Formula; System; Theory; Remark; Initial-state Ga 2p binding-energy shift caused by the defect (one atom 2.4 Å from the defect's centre) [eV]; Initial-state Ga 2p binding-energy shift caused by the defect (mean over 2 atoms 2.5 Å from the defect's centre) [eV]; Initial-state Al 2p binding-energy shift caused by the defect (one atom 2.6 Å from the defect's centre) [eV]; Initial-state As 3d binding-energy shift caused by the defect (mean over 3 atoms 4.0 Å from the defect's centre, the lower in value of 2 sorts there) [eV]; Initial-state As 3d binding-energy shift caused by the defect (mean over 6 atoms 4.0 Å from the defect's centre, the higher in value of 2 sorts there) [eV]; Initial-state As 3d binding-energy shift caused by the defect (mean over 3 atoms 4.1 Å from the defect's centre) [eV]
fully strained Al₀.₂₅Ga₀.₇₅As on (001) GaAs; "Ga on As's site (charge 0; spin moment 2 μB; 4.9 Å into the Al0.25Ga0.75As from the interface; nearest its centre are Ga at 0.0 Å, Ga at 2.4 Å and Ga at 2.5 Å) in a stack"; PBEsol on HSE06 geometries; "atoms' shifts narrowly missed their lab check; one small model of the interface; the alloy is an ordered stand-in"; -0.48; -0.16; -0.20; -0.12; 0.03; -0.03